1. amorphous oxide with a metal composition of In:Ga:Zn = 1:4:1, O atom (bonded to 3 Ga; 2.82 Å from the defect) at an O vacancy holding one H (charge +1; as H on metal; the missing O was bonded to 1 In and 2 Ga; nearest metals Ga at 2.0 Å, In at 2.1 Å, Ga at 2.2 Å, Ga at 3.1 Å and In at 3.6 Å): DFT-r2SCAN (remark: not checked against measurements; a learned potential made the glass; without the cell's charged background, about 0.2 eV higher per unit of positive charge; with the core hole its sign may differ) initial-state ΔBE(O 1s) vs. the O mean in the defect-free film -0.29 eV, O 1s BE shift (initial state only, same atom, defective minus pristine) -0.08 eV
2. HfSiO4 (space group I41/amd), Ni on Hf's site, net spin 2 μB at charge 0 and 3 μB at charge -1: DD-r²SCAN (−1/0) level relative to the valence band maximum 1.85 eV, (−1/0) level's depth below the conduction band minimum 6.73 eV
3. IrCp(CO)2 adsorbed on Ir(211) precovered with 7.7 CO per nm², surface cell area 1.82 nm²: optB88-vdW//rev-vdW-DF2 (remark: the same calculation in rev-vdW-DF2 missed its lab check on clean surfaces; an adsorbate's ring lies on the surface, and has nearly left its metal; an adsorbed state may be short-lived; a pose with a barely broken bond is lower; it may split as it lands) change in adsorption energy relative to the clean surface (positive = weaker binding) 1.90 eV
4. TiSi2 (space group Fddd), Cd migration by the vacancy mechanism, on Si's site, paired with a vacancy of Si, axes a < b < c: PBEsol on r²SCAN geometries (remark: not checked against measurements) Eb(solute–vacancy), with Eb > 0 for attraction 0.55 eV
5. bare (0001) surface of α-Al2O3, surface O atom (bonded to Al, and to W of the adsorbate; 0.8 Å above the adsorbate-free surface's top heavy atom) beside intact adsorbed WOCl4, surface coverage 0.73 nm⁻²: r²SCAN on r²SCAN+rVV10 geometries (remark: partly dissociated, with a bond stretched by over 18%; at best metastable, as a reacted form is lower; a bond of the surface opens; less sure, as electrons probably drifted into a level that the hole pulls down) Bader charge on O in the core-hole state, including the charge of the hole -0.76 e
6. bond cleavage in CH3CH(CH3)OH* yielding CH3CH(CH3)O* and H* on the (110) facet of Mo after preadsorption of 2.3 C5H4Et per nm², surface cell area 1.75 nm²: optB88-vdW//rev-vdW-DF2 (remark: the same calculation in rev-vdW-DF2 missed its lab check on clean surfaces' barriers) forward barrier Ea,fwd, referenced to the adsorbed reactant 0.32 eV
7. Zr–N bond cleavage in ZrF3-NHZr(OH)3 (a cluster model of an oxidized zirconium nitride surface) by OH⁻ in aqueous solution, 3 more waters included explicitly, 1 mol dm⁻³ etchant, proceeds by hydrolysis: ωB97M-V/C-PCM//B3LYP-D4 (remark: this method missed its lab check; the change with temperature is unreliable; the metal has fewer neighbors than in many solids, so may react far more easily than its film; the metal may hold too few waters; ωB97M-V's barriers on metals are below measured ones; forms with a further bridge, which can be much lower, were left out) base-10 logarithm of the per-bond Eyring rate in s⁻¹ at 80 °C and an etchant concentration of 1 mol L⁻¹ -2.4
8. amorphous oxide of Ga and Zn in the atomic ratio 2:1, O atom (bonded to 2 Ga and 1 Zn at 1.83 to 1.96 Å), defect-free, melt-quenched sample 6: LAK on r²SCAN geometries (remark: such values missed their lab check; a learned potential made the glass) C_Q(¹⁷O) 4.85 MHz
9. polar orthorhombic (Pca21) HfO2 with Sr on 6.25% of the cation sites and Mo on 6.25% of the cation sites, stress-free, one quasi-random Hf28Sr2Mo2O64 cell, uniform polarization reversal with the polar and spacer layers swapping roles: DFT-PBEsol (remark: not checked against measurements) polarization reversal barrier 34.6 meV per formula unit, energy difference between the reversed and initial states at fixed dopant positions -6.0 meV per formula unit, ferroelectric polarization Ps along c, half of the total reversal 2P_s 52.7 μC cm⁻²
10. monoclinic HfO2 (space group P21/c), Sc on Hf's site next to a vacancy of O, charge 0, spin 1/2, on the O site with 3 Hf at a mean 2.08 Å, about C1 symmetry, nucleus: O with 2 Hf at 2.02 to 2.04 Å and 1 Sc at 2.12 Å, 3.65 Å from the atom with the most spin: DFT-HSE06 smallest-magnitude principal value of the ¹⁷O hyperfine tensor -6.65 MHz, oxygen-17 hyperfine interaction tensor eigenvalue with the middle absolute value -6.75 MHz, largest-magnitude principal value of the ¹⁷O hyperfine tensor -13.9 MHz, core contribution to the ¹⁷O Fermi contact term 1.69 MHz
11. tetragonal strontium titanium oxide, Ag dopant on a Ti site, spin magnetic moments of 1 and 0 μB in charge states -2 and -3, respectively: DFT-HSE06 (remark: depends on the cell's size; may include a distortion of the host itself; such energies were too low in their lab check) vertical photoluminescence energy for electron capture at charge -2 0.16 eV, vertical photoionization energy for electron emission from charge state -3 2.27 eV, vertical luminescence energy for valence-band hole capture, initial defect charge -3 1.08 eV, E_abs for hole photoemission to the valence band from q = -2 (vertical) 3.19 eV
12. Be_W substitutional defect in amorphous W39Si23N38, mean value over the sites sampled: DFT-r2SCAN (remark: not checked against measurements; a learned potential made the glass; sites were chosen for an easy hop of the host's atom) barrier to jump into a neighbouring W vacancy 0.54 eV
13. second reaction intermediate for cleavage of the Si–N bond in SiF3-N(SiH3)2 (silicon nitride cluster model) by OH⁻ in aqueous solution, 4 further explicit waters, etchant at 1 mol/L, associative path; at this point: adduct: B3LYP-D4/C-PCM Si(central)–N(leaving) bond length 1.753 angstrom, silicon–oxygen distance in the new bond 1.668 angstrom, angle subtended at the central atom by the added group and the leaving group 124 °
14. the gas-phase ligand exchange AlH2F + SiH4 → AlH3 + SiH3F: transition-state theory with Eckart tunneling on r²SCAN-D4//ωB97X-D3(BJ) (remark: not checked against measurements) log₁₀[k∞(100 °C)/(cm³ molec⁻¹ s⁻¹)] -19.5, log₁₀[k∞(200 °C)/(cm³ molec⁻¹ s⁻¹)] -18.0, log₁₀[k∞(300 °C)/(cm³ molec⁻¹ s⁻¹)] -17.0, log₁₀[k∞(400 °C)/(cm³ molec⁻¹ s⁻¹)] -16.3
15. a free-standing (-111) film of 6 cation layers cut from monoclinic (P21/c) ZrO2, with 2 H2O taken up on each face, doped with 1 Ge for Zr per 44 Å² cell, dopants in the second cation layer: r²SCAN on r²SCAN+rVV10 geometries (remark: the same calculation in r2SCAN+rVV10 missed its lab check) ΔE_seg(Ge) relative to the middle of the film, < 0 if favorable -0.124 eV per Ge
16. a single Ni adatom on monolayer 1T-ZrS2: r²SCAN+rVV10 minimum adatom–S distance in the ground-state adsorption geometry 2.16 angstrom, vertical adatom height in the most favourable adsorption site, referenced to the clean surface's outermost atom 0.31 angstrom, QTAIM (Bader) charge at the minimum-energy site 0.27 e, adatom local spin magnetic moment, magnitude, by Hirshfeld analysis at the energetically most favorable site 0.00 μB
17. fluorine-terminated m-ZrO2(-111) with a F surface density of 18.0 nm⁻², reaction Zr* + 4 F* + Hdmae(g) → Zr vacancy + ZrF3(dmae)(g) + HF(g) (dmae = 2-dimethylaminoethoxide) at a top Zr atom (originally bonded to 6 F; already out on the surface, 6.4 Å from its lattice site), reconstructed surface, 1.33 nm² cell: ωB97M-V//r²SCAN+rVV10 (remark: r2SCAN+rVV10 missed its lab check on which materials etch; the surface has many rebuilt forms, and lower ones may exist; the surface is metastable, as it has a lower form) overall reaction energy, normalised to the number of atoms removed 2.22 eV
18. interstitial H in amorphous In-Ga-Zn oxide (In:Ga:Zn = 10:1:1), mean over samples: DD-PBE0 + transition-state theory with r²SCAN prefactors (remark: a learned potential made the glass; the activation energy is too high, to judge by measurements) log10 of the defect diffusion coefficient in cm²/s at 100 °C, with the Fermi level at the CBM and trapping at charge -1 -19.4, log10 of the defect diffusion coefficient in cm²/s at 200 °C, with the Fermi level at the CBM and trapping at charge -1 -15.6, log10 of the defect diffusion coefficient in cm²/s at 300 °C, with the Fermi level at the CBM and trapping at charge -1 -13.1
19. the reaction SiH(CH3)3* → Si(CH3)3* + H* on Ru(0001) precovered with 11.8 F per nm², 1.02 nm² cell: harmonic transition-state theory on rev-vdW-DF2 (remark: this method missed its lab check on clean surfaces' barriers; the barrier may be too high, as the path starts above the reactants' lowest state; any barrier to entering the layer is left out; may be too fast, as any rise to the separated fragments isn't counted) log10 of the reactive sticking coefficient at 300 °C, neglecting site blocking by the layer -6.3
20. gaseous SiCl2(AsH3), name: (arsine)dichlorosilicon: binary-encounter-Bethe (BEB) theory on Hartree-Fock orbitals with an ωB97M-V threshold (remark: this method missed its lab check) maximum total electron-impact ionization cross section 14.7 Å²
21. beta-Si3N4 (space group P63/m), V on Si's site, charge +1, no free-carrier scattering, 1e20 defects/cm³, averaged over directions: HSE06 (partly with r²SCAN force constants) + T-matrix and Boltzmann transport (remark: the same calculation in r2SCAN missed its lab check on dopants that give free carriers; the defect's scattering is probably a little low; this method makes the pure crystal's conductivity far too high) LTC at 300 K with the defect modelled solely by changes in interatomic force constants 156 W/m-K
22. amorphous oxide with a metal composition of In:Ga:Zn = 1:2:1, Ga atom (bonded to 4 O and 1 H; to 4 O without the defect; 1.88 Å from the defect) at interstitial H (charge -1; as H on metal; nearest metals Zn at 1.7 Å, Ga at 1.9 Å, Zn at 2.4 Å, Ga at 2.5 Å and In at 3.4 Å): DFT-r2SCAN (remark: not checked against measurements; a learned potential made the glass; usually not the lowest form at this charge; without the cell's charged background, about 0.2 eV higher per unit of positive charge; with the core hole its sign may differ) initial-state ΔBE(Ga 1s) vs. the Ga mean in the defect-free film -0.15 eV, Ga 1s BE shift (initial state only, same atom, defective minus pristine) -0.08 eV
23. reaction AlH(MeCp)* → Al(MeCp)* + H* on Al-terminated D023-ZrAl3(110): optB88-vdW//rev-vdW-DF2 (remark: this method puts whole depositions too far uphill) ΔE_rxn (species adsorbed separately) 0.08 eV
24. Y interstitial in a-Ru46W28N26, initially placed in the largest voids and relaxed, averaged over sites: PBEsol on r²SCAN geometries (remark: the same calculation in r2SCAN missed its lab check; a learned potential made the glass; the glass settled further at some sites; single hops understate the barrier to diffusion) lowest single-hop migration barrier 1.65 eV
25. clean Al(111), C atom (in C3H9Si; bonded to 3 H and Si; one of 3 alike) of the adsorbed product of the step SiHMe3 → SiMe3* + H*, surface coverage 0.91 nm⁻²: r²SCAN ΔSCF on r²SCAN+rVV10 geometries (remark: not checked against measurements; the product may have lower forms) core-level C 1s binding-energy shift (relative to C bonded to 3 H and Si in gaseous SiHMe3, after adding the adsorbate-free surface's work function) -1.86 eV, initial-state part of the C 1s shift (relative to C bonded to 3 H and Si in gaseous SiHMe3, after adding the adsorbate-free surface's work function) 0.16 eV, final-state (screening) part of the C 1s shift (relative to C bonded to 3 H and Si in gaseous SiHMe3, after adding the adsorbate-free surface's work function) -2.02 eV
26. anatase titania (space group I41/amd, No. 141), Br at an interstitial site, in the most stable geometry along its diffusion pathway: DFT-r2SCAN (remark: not checked against measurements) lowest eigenvalue of the elastic dipole tensor in charge state +1, with the Fermi level at the VBM (positive for lattice expansion) 13.9 eV, intermediate principal value of the elastic dipole tensor (positive = expansive) for charge state +1, Fermi level at the VBM 17.0 eV, maximum eigenvalue of the elastic dipole tensor Pij for q = +1 and EF = E_VBM (positive = expansive) 17.6 eV
27. O3 on F-capped TiN(111), one full F layer on the next layer's N sites, non-dissociative adsorption, θ = 1.08 nm⁻²: r²SCAN+rVV10 (remark: an idealized termination; at best metastable, as a reacted form is lower in r2SCAN+rVV10; a bond of the surface opens) shortest O-Ti bond length between adsorbate and surface 2.03 angstrom, largest change in O–O bond distance upon adsorption 0.165 angstrom
28. gas-phase oxidative addition Rh(EtCp) + CH4 → RhH(EtCp)(CH3): PW6B95-D3(BJ)//ωB97X-D3(BJ) (remark: the same calculation in ωB97M-V missed its lab check on transition metals' reaction enthalpies) enthalpy change from reactants to products at 298 K -51.9 kJ mol⁻¹
29. rutile stannic oxide, Zn dopant on a Sn site neighboring an O monovacancy, ground-state configuration in each charge state: DFT-HSE06 (remark: the supercell may bias an open shell's anisotropy; not checked against measurements) CTL (+1/0) referenced to the valence band edge, cell volume changed hydrostatically by -1.5% 0.666 eV, CTL (+1/0) referenced to the valence band edge, cell volume changed hydrostatically by +1.5% 0.706 eV, CTL (+1/0) referenced to the valence band edge, +2% in-plane biaxial strain on (001) 0.715 eV, thermodynamic transition level (+1/0) relative to the valence band maximum, uniaxial stress along [100] giving -1% strain, energetically preferred orientation 0.687 eV, thermodynamic transition level (+1/0) relative to the valence band maximum, uniaxial stress along [100] giving +1% strain, energetically preferred orientation 0.697 eV
30. *CH3N(CH)CH2 → *CH3NCH2 + *CH on the Al-terminated (10-11) facet of Ni2Al3: optB88-vdW//rev-vdW-DF2 (remark: the same calculation in rev-vdW-DF2 missed its lab check) forward barrier Ea,fwd, referenced to the adsorbed reactant 0.96 eV
31. CoCp2 adsorbed on bare wurtzite ZnO(10-10), non-dissociative adsorption, θ = 0.75 nm⁻²: HSE06-D3//r²SCAN+rVV10 (remark: not checked against measurements; the gap nearly closes, so it's sensitive to the cell and method) adsorption energy, negative when adsorption is favourable -1.20 eV
32. one H substituting for O in amorphous In-Ga-Mg oxide (In:Ga:Mg = 1:1:1), charge state -1, H bonded to In (1.80 Å) and Mg (2.37 Å), closest O 2.71 Å away from H: DFT-r2SCAN (remark: a learned potential made the glass; this method's wavenumbers just missed their lab check) highest harmonic wavenumber of H 1478 cm-1, Bader charge on H -0.48 e